Relaxed structures from a DFT study of Bi on Ge's site at the Lomer edge dislocation in Ge (Fd-3m)

They can include metastable forms and reference structures, such as a clean host or a free molecule. Learned potentials proposed many of the starting structures, and made any amorphous part.

The defect in the dipole's cell (BiGe559, net moment 1 μB), relaxed in r2SCAN:
560
Lattice="19.962 -20.1924 -2.0262 19.9653 20.1924 1.9898 0 0 16.0607" pbc="T T T"
Ge 30.668 -4.823 -0.055
Ge 20.052 -18.036 -0.018
Ge 18.172 -16.552 -0.018
Ge 22.156 -16.592 -0.021
Ge 20.488 -12.275 -0.019
Ge 24.502 -12.274 -0.024
Ge 16.584 -12.216 -0.014
Ge 12.658 -12.088 -0.012
Ge 26.572 -10.851 -0.026
Ge 10.644 -10.765 -0.01
Ge 14.662 -10.766 -0.013
Ge 18.557 -10.797 -0.016
Ge 22.498 -10.826 -0.023
Ge 8.651 -6.775 -0.008
Ge 12.643 -6.774 -0.012
Ge 16.518 -6.611 -0.014
Ge 20.389 -6.497 -0.02
Ge 24.412 -6.474 -0.035
Ge 28.571 -6.31 -0.018
Ge 32.701 -6.344 -0.048
Ge 10.646 -5.476 -0.01
Ge 6.788 -5.266 -0.008
Ge 14.507 -5.266 -0.012
Ge 18.352 -5.058 -0.016
Ge 22.329 -5.037 -0.022
Ge 26.38 -4.981 -0.046
Ge 34.842 -4.964 -0.036
Ge 9.402 -1.312 -0.01
Ge 11.892 -1.312 -0.011
Ge 5.644 -0.822 -0.004
Ge 15.647 -0.82 -0.016
Ge 1.615 -0.745 -0.003
Ge 19.668 -0.743 -0.02
Ge 23.689 -0.69 -0.032
Ge 37.508 -0.692 -0.037
Ge 33.412 -0.553 -0.04
Ge 19.694 -19.443 1.991
Ge 22.336 -15.158 1.987
Ge 18.355 -15.135 1.991
Ge 20.393 -13.702 1.988
Ge 24.427 -13.74 1.984
Ge 16.515 -13.588 1.993
Ge 10.646 -9.429 1.998
Ge 14.662 -9.426 1.994
Ge 18.558 -9.402 1.992
Ge 22.497 -9.375 1.986
Ge 26.571 -9.348 1.982
Ge 30.617 -9.341 1.98
Ge 8.633 -8.105 2
Ge 12.658 -8.104 1.996
Ge 16.587 -7.981 1.994
Ge 20.487 -7.923 1.989
Ge 24.499 -7.926 1.984
Ge 28.589 -7.837 1.981
Ge 10.647 -4.175 1.998
Ge 6.878 -3.905 2
Ge 14.417 -3.905 1.996
Ge 18.156 -3.641 1.991
Ge 22.111 -3.607 1.987
Ge 26.067 -3.594 1.982
Ge 35.039 -3.511 1.975
Ge 30.908 -3.373 1.979
Ge 8.877 -2.599 1.998
Ge 12.417 -2.6 1.997
Ge 5.205 -2.218 2.003
Ge 16.088 -2.217 1.993
Ge 20.022 -2.147 1.99
Ge 23.996 -2.099 1.987
Ge 37.201 -2.112 1.972
Bi 28.285 -1.991 1.987
Ge 33.11 -1.978 1.975
Ge 8.279 1.971 2.002
Ge 13.014 1.971 1.994
Ge 4.111 2.112 2.005
Ge 17.177 2.115 1.99
Ge 21.19 2.162 1.987
Ge 25.13 2.249 1.985
Ge 36.064 2.22 1.974
Ge 28.823 2.605 1.979
Ge 32.372 2.592 1.979
Ge 10.646 3.24 1.998
Ge 6.307 3.495 2.001
Ge 14.982 3.498 1.994
Ge 19.089 3.607 1.99
Ge 23.057 3.659 1.987
Ge 26.824 3.916 1.982
Ge 34.378 3.897 1.978
Ge 30.603 4.172 1.979
Ge 8.624 7.826 2
Ge 12.673 7.825 1.996
Ge 16.754 7.92 1.993
Ge 20.76 7.928 1.988
Ge 24.665 7.984 1.984
Ge 28.596 8.103 1.982
Ge 10.649 9.333 1.997
Ge 14.688 9.34 1.994
Ge 18.752 9.375 1.99
Ge 22.693 9.403 1.985
Ge 26.592 9.426 1.983
Ge 24.743 13.582 1.983
Ge 16.847 13.733 1.99
Ge 20.872 13.699 1.988
Ge 22.908 15.134 1.987
Ge 18.934 15.158 1.989
Ge 20.053 -18.035 3.998
Ge 18.174 -16.55 3.999
Ge 22.157 -16.591 3.995
Ge 20.488 -12.275 3.997
Ge 24.502 -12.274 3.992
Ge 16.584 -12.216 4.001
Ge 12.658 -12.089 4.003
Ge 26.572 -10.851 3.991
Ge 10.645 -10.765 4.005
Ge 14.661 -10.767 4.001
Ge 18.557 -10.797 3.999
Ge 22.498 -10.826 3.994
Ge 8.651 -6.774 4.007
Ge 12.643 -6.774 4.003
Ge 16.518 -6.61 4.001
Ge 20.389 -6.497 3.997
Ge 24.411 -6.476 4.005
Ge 28.57 -6.309 3.979
Ge 32.7 -6.342 4.004
Ge 10.646 -5.476 4.005
Ge 6.788 -5.266 4.007
Ge 14.507 -5.266 4.003
Ge 18.352 -5.058 3.998
Ge 22.329 -5.038 3.997
Ge 26.379 -4.983 4.011
Ge 34.842 -4.963 3.987
Ge 30.667 -4.821 4.013
Ge 9.401 -1.312 4.006
Ge 11.892 -1.312 4.005
Ge 5.644 -0.822 4.012
Ge 15.647 -0.82 4.001
Ge 1.616 -0.745 4.014
Ge 19.667 -0.743 4
Ge 23.689 -0.689 4.007
Ge 37.509 -0.691 3.981
Ge 33.413 -0.554 3.991
Ge 7.87 0.555 4.01
Ge 13.422 0.557 4.003
Ge 3.769 0.695 4.014
Ge 17.518 0.701 4
Ge 21.545 0.758 3.997
Ge 35.632 0.825 3.984
Ge 25.519 0.88 4.021
Ge 29.356 1.342 4.003
Ge 31.853 1.299 3.986
Ge 10.647 4.775 4.006
Ge 6.439 4.958 4.009
Ge 14.853 4.959 4.002
Ge 18.913 5.038 3.998
Ge 22.884 5.073 3.996
Ge 26.74 5.273 3.992
Ge 34.467 5.261 3.984
Ge 30.608 5.476 3.987
Ge 8.597 6.308 4.007
Ge 12.697 6.309 4.005
Ge 16.825 6.455 4.001
Ge 20.849 6.503 3.996
Ge 24.728 6.615 3.991
Ge 28.609 6.773 3.99
Ge 32.606 6.773 3.984
Ge 14.695 10.841 4.003
Ge 18.759 10.824 3.999
Ge 22.698 10.796 3.993
Ge 26.595 10.766 3.991
Ge 24.671 12.213 3.991
Ge 16.76 12.272 4.001
Ge 20.77 12.274 3.996
Ge 12.685 12.356 4.004
Ge 19.141 16.589 3.998
Ge 23.102 16.551 3.995
Ge 21.231 18.039 3.995
Ge 27.732 -0.43 4.152
Ge 19.689 -19.444 6.005
Ge 22.336 -15.158 6.003
Ge 18.356 -15.134 6.006
Ge 20.394 -13.701 6.004
Ge 24.427 -13.74 6
Ge 16.516 -13.586 6.009
Ge 10.646 -9.428 6.013
Ge 14.663 -9.426 6.008
Ge 18.557 -9.403 6.007
Ge 22.493 -9.38 6.006
Ge 26.575 -9.345 5.998
Ge 30.613 -9.337 5.995
Ge 8.634 -8.104 6.015
Ge 12.658 -8.104 6.011
Ge 16.587 -7.981 6.008
Ge 20.486 -7.925 6.006
Ge 24.495 -7.936 6.01
Ge 28.588 -7.823 5.995
Ge 10.647 -4.175 6.013
Ge 6.875 -3.905 6.015
Ge 14.421 -3.905 6.011
Ge 18.168 -3.642 6.006
Ge 22.143 -3.605 6.004
Ge 26.249 -3.493 6.001
Ge 34.966 -3.498 5.993
Ge 30.626 -3.236 5.99
Ge 8.876 -2.599 6.014
Ge 12.419 -2.601 6.013
Ge 5.198 -2.219 6.019
Ge 16.096 -2.217 6.008
Ge 20.042 -2.153 6.006
Ge 24.052 -2.109 6.008
Ge 37.16 -2.11 5.988
Ge 28.22 -1.969 6.037
Ge 32.996 -1.972 5.994
Ge 8.279 1.971 6.017
Ge 13.014 1.972 6.011
Ge 4.111 2.112 6.021
Ge 17.176 2.117 6.007
Ge 21.189 2.163 6.006
Ge 36.067 2.222 5.991
Ge 25.113 2.255 6.029
Ge 28.833 2.628 6.01
Ge 32.376 2.593 5.994
Ge 10.646 3.24 6.014
Ge 6.307 3.496 6.017
Ge 14.982 3.499 6.011
Ge 19.088 3.608 6.007
Ge 23.05 3.67 6.014
Ge 26.819 3.913 6.001
Ge 34.38 3.899 5.992
Ge 30.616 4.185 6.001
Ge 8.624 7.826 6.015
Ge 12.674 7.825 6.013
Ge 16.755 7.919 6.009
Ge 20.762 7.927 6.004
Ge 24.665 7.984 6
Ge 28.597 8.104 5.998
Ge 10.65 9.333 6.015
Ge 14.688 9.34 6.012
Ge 18.753 9.374 6.007
Ge 22.694 9.403 6.001
Ge 26.592 9.426 5.999
Ge 24.743 13.583 5.999
Ge 16.846 13.734 6.012
Ge 20.871 13.699 6.005
Ge 22.908 15.135 6.002
Ge 18.934 15.158 6.006
Ge 20.051 -18.036 8.012
Ge 18.172 -16.552 8.012
Ge 22.156 -16.592 8.01
Ge 20.487 -12.276 8.014
Ge 24.503 -12.272 8.007
Ge 16.584 -12.216 8.016
Ge 12.662 -12.082 8.019
Ge 10.645 -10.764 8.021
Ge 14.665 -10.762 8.017
Ge 18.557 -10.798 8.015
Ge 22.496 -10.829 8.012
Ge 26.573 -10.849 8.006
Ge 8.65 -6.774 8.022
Ge 12.644 -6.773 8.019
Ge 16.519 -6.61 8.017
Ge 20.392 -6.496 8.012
Ge 24.424 -6.457 8.008
Ge 28.558 -6.306 8.003
Ge 32.665 -6.311 7.999
Ge 10.646 -5.476 8.021
Ge 6.786 -5.266 8.023
Ge 14.508 -5.266 8.018
Ge 18.354 -5.059 8.014
Ge 22.332 -5.038 8.012
Ge 26.396 -4.959 8.007
Ge 34.823 -4.959 7.999
Ge 30.611 -4.774 8.001
Ge 9.402 -1.312 8.021
Ge 11.893 -1.312 8.02
Ge 5.641 -0.822 8.027
Ge 15.652 -0.821 8.015
Ge 1.61 -0.746 8.029
Ge 19.68 -0.746 8.013
Ge 23.711 -0.692 8.014
Ge 37.498 -0.692 7.996
Ge 33.394 -0.552 8
Ge 27.813 -0.547 8.028
Ge 7.869 0.555 8.024
Ge 13.425 0.556 8.017
Ge 3.766 0.694 8.028
Ge 17.525 0.698 8.013
Ge 21.559 0.753 8.01
Ge 25.581 0.831 8.013
Ge 35.622 0.824 7.997
Ge 29.356 1.313 8.003
Ge 31.851 1.308 8.003
Ge 10.647 4.776 8.022
Ge 6.439 4.958 8.025
Ge 14.852 4.959 8.018
Ge 18.913 5.04 8.014
Ge 22.88 5.078 8.018
Ge 26.741 5.274 8.008
Ge 34.469 5.263 8
Ge 30.614 5.484 8.008
Ge 8.596 6.308 8.023
Ge 12.696 6.308 8.021
Ge 16.824 6.456 8.018
Ge 20.846 6.507 8.016
Ge 24.728 6.616 8.009
Ge 28.611 6.775 8.005
Ge 32.611 6.779 8.003
Ge 14.699 10.832 8.026
Ge 18.759 10.825 8.015
Ge 22.698 10.796 8.009
Ge 26.595 10.767 8.006
Ge 24.671 12.213 8.007
Ge 12.692 12.343 8.032
Ge 16.759 12.27 8.018
Ge 20.77 12.273 8.012
Ge 19.112 16.592 8.014
Ge 23.091 16.552 8.01
Ge 21.215 18.038 8.011
Ge 19.689 -19.444 10.02
Ge 22.337 -15.158 10.017
Ge 18.354 -15.136 10.02
Ge 20.392 -13.704 10.018
Ge 24.428 -13.74 10.014
Ge 16.515 -13.587 10.025
Ge 10.646 -9.428 10.028
Ge 14.663 -9.425 10.026
Ge 18.558 -9.403 10.023
Ge 22.498 -9.373 10.017
Ge 26.571 -9.345 10.013
Ge 30.61 -9.334 10.01
Ge 8.633 -8.104 10.03
Ge 12.658 -8.103 10.027
Ge 16.588 -7.98 10.025
Ge 20.487 -7.924 10.02
Ge 24.5 -7.923 10.015
Ge 28.584 -7.825 10.011
Ge 10.647 -4.175 10.028
Ge 6.874 -3.905 10.03
Ge 14.422 -3.905 10.026
Ge 18.172 -3.641 10.021
Ge 22.151 -3.603 10.018
Ge 26.262 -3.495 10.013
Ge 34.956 -3.495 10.006
Ge 30.613 -3.237 10.01
Ge 8.876 -2.599 10.028
Ge 12.419 -2.601 10.028
Ge 5.197 -2.22 10.034
Ge 16.099 -2.218 10.023
Ge 20.047 -2.153 10.02
Ge 24.064 -2.112 10.018
Ge 37.154 -2.111 10.002
Ge 28.234 -1.969 10.015
Ge 32.985 -1.97 10.006
Ge 8.278 1.97 10.032
Ge 13.015 1.97 10.024
Ge 4.109 2.112 10.036
Ge 17.181 2.113 10.021
Ge 21.196 2.159 10.017
Ge 25.142 2.231 10.015
Ge 36.064 2.221 10.004
Ge 28.833 2.605 10.01
Ge 32.378 2.597 10.01
Ge 10.646 3.239 10.029
Ge 6.307 3.495 10.032
Ge 14.984 3.496 10.025
Ge 19.094 3.604 10.02
Ge 23.067 3.651 10.017
Ge 26.828 3.907 10.012
Ge 34.381 3.902 10.008
Ge 30.609 4.175 10.01
Ge 8.623 7.826 10.031
Ge 12.671 7.827 10.028
Ge 16.755 7.917 10.027
Ge 20.756 7.934 10.019
Ge 24.665 7.987 10.015
Ge 28.597 8.106 10.012
Ge 10.646 9.336 10.03
Ge 14.689 9.337 10.032
Ge 18.749 9.378 10.023
Ge 22.692 9.404 10.016
Ge 26.592 9.428 10.014
Ge 24.74 13.584 10.014
Ge 16.834 13.739 10.024
Ge 20.865 13.701 10.02
Ge 22.904 15.135 10.017
Ge 18.924 15.159 10.021
Ge 20.052 -18.035 12.027
Ge 18.173 -16.551 12.027
Ge 22.157 -16.592 12.024
Ge 20.486 -12.277 12.026
Ge 24.502 -12.273 12.022
Ge 16.584 -12.216 12.032
Ge 12.657 -12.089 12.034
Ge 10.644 -10.765 12.035
Ge 14.661 -10.767 12.033
Ge 18.557 -10.798 12.03
Ge 22.496 -10.829 12.021
Ge 26.573 -10.85 12.02
Ge 8.65 -6.774 12.038
Ge 12.644 -6.773 12.034
Ge 16.519 -6.61 12.032
Ge 20.392 -6.496 12.026
Ge 24.423 -6.458 12.022
Ge 28.558 -6.306 12.02
Ge 32.665 -6.31 12.018
Ge 10.646 -5.475 12.036
Ge 6.786 -5.265 12.038
Ge 14.508 -5.266 12.034
Ge 18.355 -5.058 12.029
Ge 22.333 -5.038 12.025
Ge 26.396 -4.96 12.019
Ge 34.822 -4.958 12.013
Ge 30.611 -4.774 12.019
Ge 9.402 -1.312 12.036
Ge 11.893 -1.312 12.035
Ge 5.641 -0.822 12.041
Ge 15.651 -0.821 12.03
Ge 1.61 -0.746 12.043
Ge 19.679 -0.746 12.027
Ge 23.711 -0.691 12.021
Ge 37.498 -0.692 12.009
Ge 33.394 -0.552 12.012
Ge 27.812 -0.546 12.002
Ge 7.869 0.554 12.039
Ge 13.424 0.556 12.032
Ge 3.766 0.694 12.043
Ge 17.525 0.698 12.028
Ge 21.558 0.754 12.024
Ge 25.581 0.831 12.019
Ge 35.622 0.824 12.011
Ge 29.356 1.314 12.017
Ge 31.851 1.308 12.016
Ge 10.648 4.774 12.036
Ge 6.439 4.957 12.039
Ge 14.853 4.959 12.031
Ge 18.916 5.035 12.026
Ge 22.882 5.077 12.016
Ge 26.742 5.273 12.016
Ge 34.469 5.262 12.016
Ge 30.614 5.483 12.012
Ge 8.597 6.305 12.037
Ge 12.696 6.309 12.034
Ge 16.829 6.449 12.03
Ge 20.847 6.505 12.022
Ge 24.729 6.615 12.019
Ge 28.611 6.774 12.018
Ge 32.611 6.778 12.013
Ge 14.687 10.848 12.033
Ge 18.755 10.827 12.03
Ge 22.696 10.797 12.024
Ge 26.594 10.767 12.022
Ge 24.67 12.214 12.022
Ge 16.754 12.274 12.032
Ge 20.767 12.275 12.026
Ge 12.673 12.367 12.035
Ge 19.107 16.593 12.029
Ge 23.089 16.552 12.025
Ge 21.212 18.038 12.026
Ge 19.694 -19.443 14.034
Ge 22.336 -15.158 14.032
Ge 18.355 -15.135 14.036
Ge 20.393 -13.702 14.034
Ge 24.427 -13.74 14.029
Ge 16.514 -13.588 14.04
Ge 10.646 -9.429 14.043
Ge 14.662 -9.426 14.04
Ge 18.557 -9.403 14.037
Ge 22.494 -9.38 14.027
Ge 26.575 -9.346 14.028
Ge 30.614 -9.338 14.024
Ge 8.633 -8.105 14.045
Ge 12.657 -8.104 14.041
Ge 16.586 -7.981 14.039
Ge 20.486 -7.925 14.034
Ge 24.495 -7.936 14.021
Ge 28.588 -7.824 14.028
Ge 10.647 -4.175 14.044
Ge 6.875 -3.905 14.045
Ge 14.421 -3.905 14.041
Ge 18.168 -3.641 14.036
Ge 22.142 -3.604 14.031
Ge 26.248 -3.492 14.023
Ge 34.966 -3.497 14.02
Ge 30.626 -3.237 14.029
Ge 8.875 -2.599 14.044
Ge 12.419 -2.601 14.043
Ge 5.198 -2.219 14.049
Ge 16.096 -2.217 14.038
Ge 20.041 -2.153 14.035
Ge 24.051 -2.108 14.027
Ge 37.16 -2.11 14.017
Ge 28.219 -1.969 13.992
Ge 32.996 -1.971 14.018
Ge 8.279 1.971 14.047
Ge 13.014 1.971 14.04
Ge 17.177 2.116 14.034
Ge 21.189 2.162 14.03
Ge 36.066 2.222 14.018
Ge 25.114 2.254 14.004
Ge 28.833 2.627 14.01
Ge 32.377 2.593 14.025
Ge 10.646 3.239 14.043
Ge 6.307 3.495 14.046
Ge 14.982 3.498 14.039
Ge 19.09 3.607 14.035
Ge 23.051 3.669 14.022
Ge 26.819 3.913 14.023
Ge 34.38 3.899 14.024
Ge 30.616 4.185 14.019
Ge 8.624 7.825 14.044
Ge 12.673 7.826 14.041
Ge 16.757 7.915 14.034
Ge 20.762 7.926 14.032
Ge 24.666 7.984 14.028
Ge 28.597 8.104 14.026
Ge 10.647 9.335 14.042
Ge 14.691 9.335 14.035
Ge 18.753 9.373 14.035
Ge 22.694 9.402 14.03
Ge 26.592 9.426 14.028
Ge 24.74 13.584 14.029
Ge 16.833 13.74 14.039
Ge 20.865 13.701 14.035
Ge 22.904 15.135 14.032
Ge 18.924 15.159 14.036
Ge 4.111 2.112 14.05
Ge 27.731 -0.433 15.88
Ge 13.422 0.557 16.047
Ge 17.519 0.701 16.042
Ge 21.546 0.757 16.038
Ge 35.631 0.825 16.024
Ge 25.521 0.877 16.012
Ge 29.354 1.341 16.017
Ge 31.852 1.299 16.033
Ge 14.852 4.958 16.047
Ge 18.913 5.039 16.042
Ge 22.884 5.072 16.038
Ge 26.74 5.273 16.032
Ge 34.467 5.261 16.032
Ge 30.608 5.476 16.033
Ge 12.696 6.308 16.049
Ge 16.824 6.455 16.046
Ge 20.849 6.503 16.042
Ge 24.728 6.615 16.036
Ge 28.609 6.773 16.033
Ge 32.606 6.773 16.032
Ge 14.699 10.832 16.039
Ge 18.76 10.823 16.042
Ge 22.698 10.795 16.037
Ge 26.595 10.766 16.036
Ge 24.671 12.212 16.036
Ge 12.692 12.342 16.037
Ge 16.76 12.269 16.043
Ge 20.77 12.273 16.04
Ge 19.112 16.593 16.043
Ge 23.091 16.552 16.04
Ge 21.215 18.038 16.04
Ge 7.87 0.555 16.054
Ge 3.768 0.695 16.058
Ge 10.646 4.775 16.05
Ge 6.439 4.957 16.054
Ge 8.596 6.308 16.052
